Calculations on an isolated sheet of CrNbSe₄ (in-plane strain: +1.2%, biaxial) with PW91 (remark: doubtful) yield a workfunction of 5.43 eV.

Calculations on an isolated sheet of CuGaSSe with HSEsol (remark: doubtful: this k-mesh is coarse for a metal) yield a workfunction of 5.42 eV.